Simulation summary

Calculations on CrOPSi (Pmc2$_1$, No. 26) with PET-OMat-S (machine-learned potential) (remark: not the ground state) yield a V/N of 17.9 Å³ per atom.

Calculations on AuRh (I4$_1$/amd, No. 141) with r2SCAN yield a magnetization M of 0.56 μ_B/atom.